DFT results

| crystal | symmetry | system | theory | calculated lowest direct bandgap [eV] |
|---|---|---|---|---|
| AsOBr | #129 | at the lattice parameters of SbOBr | OFR2 | 1.104 |